Computed values

When a slab cut parallel to the (10-10) plane of CoKCl3 (about 12 Å thick, orientation given in the ordered crystal's axes, with cesium in place of the outermost potassium) is calculated with GGA-PBEsol, the net spin moment is 0.60 Bohr magnetons per atom. We ran GGA-PBEsol on Mg3Ga13 (space group Amm2) and found that its near-Fermi-level density of states (DOS, window half-width ≈ 0.4 eV) is 0.365 states/eV per atom. We ran HSE06 on the CoHf2N2 (001) surface (space group I4/mmm, #139) (11.6 Å thin film) and found that its calculated VBM–CBM gap is 0.00 eV. We ran r²SCAN+D3(BJ) on NbBi3O7 (space group C2221, #20) and found that its calculated widest gap in the density of states around E_F is 2.318 eV and its calculated ε(lowest unoccupied) − ε(highest occupied) is 2.318 eV. When a neutral Pb-on-Se antisite defect (site 2 of 3) in PbNa2GeSe4 (space group Cm, #8) (32-atom cell, μ_i = μ_i(pure element)) is calculated with TPSS (remark: doubtful: it includes the strain energy of another functional's geometry), the E_form is 2.34 eV. When substitutional Cd on the Zn site in AlZnY2 (space group Amm2, #38) (1 of 6 replaced) is calculated with r²SCAN+SOC, the near-Fermi-level density of states (DOS, window half-width ≈ 0.4 eV) is 0.875 states/eV per atom. When the GaIn2Te3 (110) surface (space group I4/mmm, #139) (9.1 Å thin film) is calculated with PET-OMAD-S (machine-learned potential), the specific surface energy is 0.22 J m-2. When BiSc4Te3 (space group Cmmm, #65) is calculated with HSEsol+SOC, the cell volume per atom is 24.7 Å^3/atom. We ran TM on CrZrV2N4 (space group Pmmm, #47) and found that its cell volume per atom is 9.7 Å^3/atom. When substitutional Ge on the Al site (site 3 of 3) in Al5Ir4Nb (space group P4/mmm, #123) (1 of 20 replaced) is calculated with LDA (remark: doubtful: it includes the strain energy of another functional's geometry), the substitution energy E_sub is 2.38 eV. We ran LDA on Se substituting for N (5-fold site) in Ta4N5 (space group I4/m) (1 in 20) and found that its near-Fermi-level density of states (DOS, window half-width ≈ 0.4 eV) is 0.206 states/eV per atom. When P substituting for N (site 3 of 3) in Ti7C2N5 (space group R-3m) (5% P) is calculated with r²SCAN, the near-Fermi-level density of states (DOS, window half-width ≈ 0.4 eV) is 0.366 states/eV per atom. When SnTiHfS6 (space group Cm, #8) is calculated with r²SCAN+D3(BJ), the reciprocal of the direction-averaged inverse hole effective mass is 0.890 m_0, the median optical transition energy is 4.073 eV and the energy of mixing ΔE_mix (reference states: HfSn2S6 and HfTi2S6, both in space group C2/m) is 18.30 meV per atom. We ran r²SCAN on CdK2GeSe4 (space group I-42m, #121) and found that its CBM effective mass is 0.49 m_0. We ran r²SCAN+D3(BJ) on a 2D sheet of Ti2CF2 MXene (3-layer slab) and found that its calculated VBM–CBM gap is 0.00 eV. When a neutral vacant Se site (next to 1 Cd, 1 Mg and 2 Zn) in ZnCdMgSe3 (space group Cm, #8) (supercell of 36 atoms) is calculated with r²SCAN, the average nearest-neighbor outward relaxation at the defect site is -0.197 angstrom and the maximum host-atom displacement Δr_max is 0.967 angstrom. We ran HSE06 on the Rh2O3(II)-type ferric oxide (100) surface (space group Pbcn, #60) (6.9 Å thin film) and found that its net spin moment is 2.00 Bohr magnetons per atom. We ran r²SCAN on a neutral vacant Pd site (site 1 of 3) in Pd5Fe3 (space group Cmmm, #65) (supercell of 32 atoms) and found that its near-Fermi-level density of states (DOS, window half-width ≈ 0.4 eV) is 0.711 states/eV per atom, its spin polarization around the Fermi energy is -62.02 %, its total magnetic moment per cell is 45.94 Bohr magnetons and its largest local spin magnetic moment μ_spin is 3.477 Bohr magnetons. When a neutral interstitial Li atom in ordered WS0.5Se1.5 (space group Imm2, #44) (24-atom cell, μ_i = μ_i(pure element)) is calculated with HSE06 (remark: doubtful: it includes the strain energy of another functional's geometry), the E_form is 0.03 eV. When the (100) surface of Y2RhSn (space group P21/m) (5.8 Å film) is calculated with MACE-MPA-0 (machine-learned potential), the specific surface energy is 0.85 J m-2. When the CuTiHf (101) surface (space group P4/mmm, #123) (11.7 Å thin film) is calculated with LDA, the vacuum work function is 3.06 eV. When Pb substituting for Al (site 4 of 4) in Al3P2As (space group P-4m2) (1 in 24) is calculated with LDA (remark: doubtful: it includes the strain energy of another functional's geometry), the substitution energy E_sub is 2.16 eV. When the GaAgPd2 (110) surface (space group P4/mmm, #123) (4.1 Å thin film) is calculated with GGA-PBEsol, the specific surface energy is 1.33 J m-2. When the (100) surface of NaLiTe (space group P4/nmm) (9.0 Å film) is calculated with r²SCAN, the E_vac − E_VBM is 4.68 eV. When the Al2Y6O (111) surface (space group Fm-3m, #225) (21.8 Å thin film) is calculated with GGA-PBEsol, the near-Fermi-level density of states (DOS, window half-width ≈ 0.2 eV) is 0.953 states/eV per atom. We ran HSE06 on the GaRuMg2 (10-10) surface (space group P63/mmc, #194) (7.5 Å thin film) (remark: doubtful) and found that its vacuum work function is 3.38 eV. When the Al3Ag4 (100) surface (space group Immm, #71) (6.1 Å thin film) is calculated with LDA, the vacuum work function is 4.42 eV. We ran r²SCAN on substitutional Cl on the C site (site 3 of 8) in 24R-silicon carbide (space group R3m, #160) (3.12% Cl doping) and found that its cell parameter a is 3.097 angstrom, its unit-cell edge length c is 60.88 angstrom and its change in cell volume per atom is 1.994 %. We ran GGA-PBEsol on the CdK2Cs2P2 (11-20) surface (space group R-3m, #166) (8.6 Å thin film) and found that its E_vac − E_CBM is 2.24 eV. When ZrTaNb9 (space group Cm) is calculated with r²SCAN, the cell volume per atom is 18.4 Å^3/atom. When a neutral vacant Cd site (next to 2 S and 2 Se) in ordered CdS0.75Se0.25 (space group P-4m2, #115) (32-atom cell, μ_i = μ_i(pure element)) is calculated with r²SCAN, the E_form is 4.21 eV. When a slab cut parallel to the (100) plane of Al3Mn (~9 Å thick, outermost Al replaced by Ga) is calculated with GGA-PBEsol, the net spin moment is 0.17 Bohr magnetons per atom.